{"formula": "Al5O6(AsO4)", "sg": "P-1, #2", "xc": "DFT (r2SCAN)", "V/N [Å3/atom]": 9.7}
{"formula": "Y4N3F3", "sg": "I2_13, #199", "xc": "DFT (r2SCAN)", "V/N [Å3/atom]": 16.0}
{"formula": "Ni3Ga3Pb", "sg": "P-3m1", "xc": "DFT (r2SCAN)", "V/N [Å3/atom]": 15.7}
{"formula": "MoIrPt2", "sg": "C2/m, #12", "xc": "DFT (r2SCAN)", "V/N [Å3/atom]": 15.0}
{"formula": "Ti2MoC3", "sg": "P6_3/mmc, #194", "xc": "DFT (r2SCAN)", "V/N [Å3/atom]": 10.1}
{"formula": "Zr2MoSi2", "sg": "P4/mbm, #127", "xc": "DFT (r2SCAN)", "V/N [Å3/atom]": 17.1}
{"formula": "Y8Bi7Te9", "sg": "P-4m2, #115", "xc": "DFT (r2SCAN)", "V/N [Å3/atom]": 29.9}
{"formula": "Cu3Ge", "sg": "I4/mmm", "xc": "DFT (r2SCAN)", "V/N [Å3/atom]": 12.3}
{"formula": "TlSe2", "sg": "I-42d, #122", "xc": "r²SCAN+rVV10", "V/N [Å3/atom]": 30.4}
{"formula": "Li2BaSrGa2N4", "sg": "P2_1, #4", "xc": "DFT (r2SCAN)", "V/N [Å3/atom]": 14.1}
{"formula": "Bi3Ta4SbO16", "sg": "P2/c, #13", "xc": "DFT (r2SCAN)", "V/N [Å3/atom]": 13.8}
{"formula": "SmScS3", "sg": "Pnma, #62", "xc": "DFT (r2SCAN)", "V/N [Å3/atom]": 21.9}